Computed values

When HfTeO5 [C2/c] is calculated with r²SCAN, the cell volume per atom is 12.5 A^3/atom.
We ran HSE06 on CaCuP [P63/mmc] and found that its HSE06 minimum same-k energy spacing from the lowest conduction band to the next near the conduction band minimum (up to 5 eV) is 0.08 eV and its HSE06-calculated limited DOS effective mass of electrons is 2.51 m₀.
We ran r²SCAN on BeMgSi2As4 [I-42m, #121] and found that its mass density is 3.85 g/cm³, its signed distance to the hull of all other phases (positive above) is 74 meV atom⁻¹ and its cohesive energy per atom is 3.58 eV atom⁻¹.
When Be10Mn4MgAs10 [C2/m, #12] (temperature: 300) is calculated with HSE06, the 4-phonon scattering normalised by total scattering for heat-transporting modes at 300 K (phonon Boltzmann equation, HSE06 hybrid DFT) is 13.5 % and the HSE06 BTE mean free path Λ50 at 50% thermal conductivity accumulation at 300 K is 18.0 nm.
When CaSb2Te4 [R-3m, #166] is calculated with r²SCAN+rVV10, the mass density is 5.72 g/cm³, the signed distance to the hull of all other phases (positive above) is 39 meV atom⁻¹ and the cohesive energy per atom is 3.15 eV atom⁻¹.
When GaInNi2 [Pmm2, #25] (spin-orbit: if heavy) is calculated with r²SCAN, the 300 K resistivity of 8-nm-wide square nanowires from r2SCAN, corrected for spin-orbit interaction where applicable is 7.4 μΩ cm.
We ran r²SCAN+rVV10 on Cu3GeS4 [P-43m, #215] and found that its compression modulus is 25 GPa.
When VO2 [P-3m1, #164] (double counting: following, bands: r2scan, kelvin: 600, wavelength: 633) is calculated with r²SCAN+DMFT at 600 K with no U on the anions, paramagnetic, from the conductivity under 0.5 eV, the ħω_p (DMFT, σ(ω) integrated from 0 to 0.5 eV) is 2.38 eV.
When the (011) surface plane of GaO [Pnnm, #58] is calculated with r²SCAN, the γ_surf is 1.04 J m-2.
When HgAg2GeS4 [I-4, #82] is calculated with HSE06, the calculated energy band gap is 1.57 eV.
When PdK2P2 [Cmcm, #63] is calculated with r²SCAN+rVV10, the net spin moment is 0.00 μB per atom.
We ran r²SCAN+U on NiO2 [Fd-3m, #227] (temperature: 300) and found that its c-axis lattice thermal conductivity at 300 K from the Boltzmann transport equation with r2SCAN+U is 96.11 W/(m K) and its gain in phonon thermal conductivity at 300 K with a single isotope per element (r2SCAN with a Hubbard U) is 11.1 %.
When Bi2TeSe [R-3m, #166] is calculated with r²SCAN+rVV10, the cell volume per atom is 29.9 A^3/atom.
We ran r²SCAN on GaIn8Ag3 [Pm-3m, #221] and found that its net spin moment is 0.00 μB per atom.
We ran r²SCAN on Sc4Ga4Ti7GeNb4Sb4O48 [Cm, #8] and found that its mass density is 5.23 g/cm³, its signed distance to the hull of all other phases (positive above) is 41 meV atom⁻¹ and its cohesive energy per atom is 6.01 eV atom⁻¹.
When chalcopyrite CuGaTe2 [I-42d] (temperature: 600, bands: hse06, carriers: electrons, doping: 19) is calculated with perturbation theory (r²SCAN), the ε∞ used in AMSET is 11.7.
When SrMgTe2O6 [P2_1/c, #14] is calculated with r²SCAN, the κL along the highest-κ direction at 300 K (r2SCAN, BTE) is 1.53 W/(m K).
When WYB4 [Pbam, #55] (start: r²SCAN, carriers: electrons) is calculated with G₀W₀@r²SCAN, with spin-orbit coupling where it matters, averaged at 300 K, over all directions, the average electron effective mass (G0W0) is 0.52 m₀.
We ran r²SCAN+rVV10 on ScAsSe2S [Pnma] and found that its cell volume per atom is 24.1 A^3/atom.
We ran r²SCAN+rVV10 on Ge2O3Se [C2, #5] and found that its mass density is 4.13 g/cm³, its signed distance to the hull of all other phases (positive above) is 155 meV atom⁻¹ and its cohesive energy per atom is 4.55 eV atom⁻¹.
We ran HSE06 on Th4TiGe4MoN14 [P1, #1] and found that its calculated minimum direct band gap is 3.63 eV, its calculated Eg^SOC is 3.53 eV, its mass density is 7.62 g/cm³ and its signed distance to the hull of all other phases (positive above) is 21 meV atom⁻¹.
When W3Zn2O8 [P6_3mc, #186] is calculated with HSE06, the formation energy from the elements is -1.83 eV atom⁻¹.
We ran r²SCAN on Si3B4O12 [I-43d, #220] and found that its cell volume per atom is 13.8 A^3/atom.
When GaMg2AgS4 [I-42m, #121] is calculated with r²SCAN, the formation energy from the elements is -1.14 eV atom⁻¹.